Computed values

r2SCAN, quasi-harmonic to first order predicts that Ti2SiN in P63/mmc, no. 194 has a mean linear thermal expansion at 300 K by r2SCAN of 8.5 10⁻⁶/K, a mean linear thermal expansion from 300 to 1000 K by r2SCAN of 10.1 10⁻⁶/K, a mean Grüneisen parameter at 300 K by r2SCAN of 1.73 and a thermal pressure coefficient at 300 K by r2SCAN of 4.67 MPa/K.